First-principles data

When the splitting of SiFN(CH3)2* into N(CH3)2* and SiF* on the C54-TiSi2(111) surface with silicon as the outermost layer is calculated with harmonic transition-state theory on r2SCAN+rVV10//rev-vdW-DF2 (remark: the same calculation in rev-vdW-DF2 missed its lab check on barriers), the log10 k_f(200 °C) in s⁻¹ is 6.7, the log10 k_f(300 °C) in s⁻¹ is 7.7 and the log10 k_f(400 °C) in s⁻¹ is 8.5.